Simulation summary

Formula, System, Method, Remark, Result
S substituting for Si at the coincidence interface of C54 TiSi2(001) with two sheets of graphene, "one solute atom per 0.59 nm², matched at 1:4 surface cells, rotated by 0.1°, graphene strained by -2.8% and -3.4%, with a the shortest axis and c the longest", r2SCAN+rVV10, "not checked against measurements; an idealized interface, with no sites tried inside the graphene", "lowest segregation energy, referenced to a substitutional site in bulk TiSi2 (negative values favour segregation) -1.66 eV"
phosphorus substituted for silicon at the (113) twin boundary in C54-structured TiSi2, "solute on the silicon site, offset 2.8 Å from the boundary plane, 0.72 nm² of GB area per solute, lattice constants a < b < c", DFT (r2SCAN), not checked against measurements, segregation energy from substitutional solution in the TiSi2 bulk (negative when the solute is bound) -0.06 eV